Simulation summary

According to RPBE, P on Co's site in Co (Fm-3m) has a m_loc (solute) of 0.0 μB and a total magnetization change on defect formation of -3.0 μB. According to RPBE, H at an interstitial site (H(i)) in fcc nickel (in the lowest-energy configuration along its migration path) has a m_loc (solute) of 0.0 μB and a total magnetization change on defect formation of -0.6 μB. According to RPBE, a pair made of a substitutional Co impurity and a single vacancy (Co(Au)–V(Au)) in fcc gold (in the lowest-energy configuration along its migration path) has a m_loc (solute) of 2.0 μB and a total magnetization change on defect formation of 2.1 μB. At the RPBE level, vanadium (V, which isn't a vacancy) on Ti's site in alpha-Ti (P63/mmc) shows a m_loc (solute) of 0.5 μB and a total magnetization change on defect formation of 0.5 μB. According to RPBE, Si on Fe's site in bcc Fe (Im-3m) has a m_loc (solute) of -0.1 μB and a total magnetization change on defect formation of -1.3 μB. At the RPBE level, a substitutional Ti impurity (Ti(Ag)) in fcc silver shows a m_loc (solute) of 1.3 μB and a total magnetization change on defect formation of 1.8 μB. At the DFT (r2SCAN) level, a substitutional Co impurity (Co(W)) in bcc tungsten shows a m_loc (solute) of 1.9 μB and a total magnetization change on defect formation of 2.4 μB. At the RPBE level, a substitutional Mn impurity (Mn(Ir)) in fcc iridium shows a m_loc (solute) of 2.8 μB and a total magnetization change on defect formation of 2.2 μB. According to DFT (PBEsol), a substitutional Fe impurity (Fe(Al)) in aluminum (Al) (No. 225) has a m_loc (solute) of 0.2 μB and a total magnetization change on defect formation of 0.2 μB. At the DFT (PBEsol) level, Mn on Ni's site next to a vacancy of Ni in MnP-type NiSi (Pnma) (in the lowest form on its migration path) (remark: not checked against measurements) shows a m_loc (solute) of 0.8 μB and a total magnetization change on defect formation of 0.8 μB. At the RPBE level, a pair made of a Mn-for-Ti substitution and a Ti vacancy (Mn(Ti)–V(Ti)) in C54 titanium disilicide (in the lowest-energy configuration along its migration path) (remark: not checked against measurements) shows a m_loc (solute) of 0.0 μB and a total magnetization change on defect formation of 0.0 μB. According to DFT (PBEsol), a substitutional Co impurity (Co(Pt)) in fcc platinum has a m_loc (solute) of 2.1 μB and a total magnetization change on defect formation of 5.1 μB. At the DFT (r2SCAN) level, a pair made of a substitutional Co impurity and a single vacancy (Co(Nb)–V(Nb)) in bcc niobium (in the lowest-energy configuration along its migration path) shows a m_loc (solute) of 1.4 μB and a total magnetization change on defect formation of 0.4 μB. At the DFT (PBEsol) level, Cr on Mo's site in Mo (Im-3m) shows a m_loc (solute) of 0.0 μB and a total magnetization change on defect formation of 0.0 μB. At the RPBE level, a substitutional Cr impurity (Cr(Rh)) in face-centered cubic rhodium shows a m_loc (solute) of 1.8 μB and a total magnetization change on defect formation of 0.7 μB. According to DFT (PBEsol), a substitutional Mn impurity (Mn(Ru)) in hcp ruthenium (No. 194) has a m_loc (solute) of 0.5 μB and a total magnetization change on defect formation of 0.4 μB.